According to DFT-r2SCAN, Si3P4 (P-43m) (on the lattice of Si3As4) has a Poisson's ratio (Hill average) of 0.110, a longitudinal speed of sound in a polycrystal of 6.820 km/s, a transverse speed of sound in a polycrystal of 4.514 km/s and an elastic Debye temperature of 528.0 K.

According to DFT-HSE06, cubic Cr₆InP (Pm3̄, cubic) has a Poisson's ratio (Hill average) of 0.280, a longitudinal speed of sound in a polycrystal of 6.356 km/s, a transverse speed of sound in a polycrystal of 3.513 km/s and an elastic Debye temperature of 505.8 K.